DFT results

Formula  Case  Theory  Remark  Log10 of the backward rate constant in s⁻¹ (300 °C, per site at unit coverages)
step HCHO* → HCO* + H* on DMBD-precovered Ru(0001) (1.3 DMBD/nm²)  1.59 nm² cell, dmbd: 2,3-dimethylbutadiene  harmonic transition-state theory on optB88-vdW//rev-vdW-DF2  the same calculation in rev-vdW-DF2 missed its lab check on clean surfaces' barriers; an adsorbed state may be short-lived  9.5